DFT results

At the DFT (PBEsol) level, BaSrSn3O8 in Cm shows an electron effective mass of 0.36 m_e.

According to HISS+SOC, the (10-10) K4ZnSb2 surface in R-3m (slab thickness = 5.1 Å) has a theoretical band gap E_g of 0.70 eV.

At the DD-r²SCANH level, a Se-on-O substitution in ScOF in P4_12_12 (substitution level 1/16) shows a theoretical largest gap near E_F of 6.157 eV and a theoretical energy gap between occupied and unoccupied states of 6.157 eV.

At the r²SCAN+SOC level, the (110) Nb3Rh surface in Fm-3m (slab thickness = 4.5 Å) shows an E_surf of 2.24 J m-2.

According to HSE06 hybrid DFT, neutral interstitial H in CaInGaF6 in P312 (vs. pure elements, 27 atoms/cell) has an E_form of 2.04 eV.

According to r2SCAN meta-GGA, a neutral Al-site vacancy (site 5 of 5) in Ni2Al9 in P2_1/c (44-atom simulation cell) has a density of electronic states g(E) within roughly 0.4 eV on either side of the Fermi level of 0.294 states/eV per atom.

According to vdW-DF3-opt2, the (100) Ba2TeH2 surface in I4/mmm (slab thickness = 13.0 Å) (remark: doubtful: it includes the strain energy of another functional's geometry) has an E_surf of 0.88 J m-2.

According to PET-MAD-S 1.6 (machine-learned potential), a neutral P-site vacancy in La8SbP3Te4 in R-3m (vs. pure elements, 32 atoms/cell) has an E_form of 4.66 eV.